Simulation summary

## lone Pd adatom on TiN(111) with a complete NH adlayer where the next N atoms would sit
transition-state theory on RPBE with r²SCAN+rVV10's prefactor results
remark: the same calculation in r2SCAN+rVV10 missed its lab check on barriers; an idealized termination
surface-diffusion hop rate per path, lowest-barrier direction, 25 °C: 2.7e+08 s⁻¹
surface-diffusion hop rate per path, lowest-barrier direction, 100 °C: 1.4e+09 s⁻¹
surface-diffusion hop rate per path, lowest-barrier direction, 250 °C: 8.4e+09 s⁻¹
surface-diffusion hop rate per path, lowest-barrier direction, 400 °C: 2.3e+10 s⁻¹

## formation of SiH$_{2}$I* and I* from SiH$_{2}$I$_{2}$* on the Ni/Si-terminated NiSi(111) slab with CO preadsorbed at a surface density of 8.6 nm⁻², lateral cell area: 1.16 nm²
RPBE//rev-vdW-DF2 results
remark: the surface itself rearranges; it may split as it lands; the layer rearranges into a higher form than its reference, and a lower one may exist; the reactant is unbound in this method, so this means little
E$_{a}$ from the adsorbed reactant: 2.70 eV

## wurtzite GaN, complex formed by a substitutional zinc impurity at the gallium site and a substitutional cadmium impurity at the gallium site (ZnGa–CdGa), lowest-energy configuration for each charge state
DFT (r2SCAN) results
remark: the pair may not be bound; its two charges lie on unlike sites or axes; not checked against measurements
transition level ε(−/2−) measured from the VBM: 0.98 eV
pressure coefficient of the (-1/-2) charge transition level with respect to the valence band edge: 7 meV/GPa
pressure coefficient of the (-1/-2) transition level relative to the conduction band, as depth below the CBM: 29 meV/GPa

## first TS of the aqueous Zr(OH)F$_{2}$-OZr(OH)$_{3}$ + HF reaction (Zr-O bond breaking, cluster model of ZrO$_{2}$), 3 further explicit waters, etchant at 1 mol/L, a path on which the metal first binds the new group; at this point: Zr-F forms and H transfer
ωB97M-V/SMD//B3LYP-D4 results
Wiberg bond index (WBI) for the Zr-O bond to the departing group: 0.89
partial charge on the central Zr from IAO population analysis: 1.83 e
IAO charge q(O) of the leaving atom: -0.82 e
Wiberg index of the developing Zr···F bond: 0.04

## InGaZnO4 (R3m) with Ge on 25% of the Zn sites (3.1×10²¹ cm⁻³), crystal with Ga and Zn in separate layers, periodic array of neutral dopants, at the undoped r2SCAN lattice, site symmetry m, no spin-orbit coupling
HSE06 on r²SCAN geometries results
remark: not checked against measurements; the host is distorted throughout the cell; the valence band edge is ill-defined
calculated mean energy of the in-gap dopant band (VBM = 0): 2.03 eV
calculated bottom of the impurity band in the band gap, measured from the valence band maximum: 1.34 eV
calculated energy above the VBM of the top of the impurity band in the bandgap: 2.25 eV
occupancy of the in-gap impurity band: 100 %
in-gap IB weight on Ge: 35 %
total projected weight of the in-gap impurity states on Ge's neighbors: 48 %

## the reaction SiBr2I2* → SiBr2I* + I* on Si-terminated ZrSi2(021) (axes c < a < b)
r²SCAN+rVV10//rev-vdW-DF2 results
remark: not checked against measurements
reaction energy at infinite separation of the adsorbed species: -2.03 eV

## polar orthorhombic HfO$_{2}$ (space group 29) with cation-site Sr at 6.25% and compensating O vacancies on 3.12% of the O sublattice, ε = 0% (biaxial), (001) film, Hf$_{30}$Sr$_{2}$O$_{62}$ SQS supercell, uniform P reversal, spacer and polar layers trading places
DFT (PBEsol) results
remark: the same calculation in r2SCAN+rVV10 missed its lab check; real films switch at far lower fields
intrinsic coercive field from the maximum slope of the switching path, forward: 8.1 MV/cm
E$_{c}$ (intrinsic, max. path slope, backward): 5.3 MV/cm

## As substituting for In near the interface of HfO$_{2}$ with In-terminated InAs(001), 6.7 Å into the InAs from interface 2, the lower cation-terminated (001) face of InAs against HfO2, at a site bonded to 4 As
HISS results
remark: one site in one model; the same calculation in HSE06 missed its lab check
E$_{t}$ − E$_{v}$ (+2/+1), InAs: 0.45 eV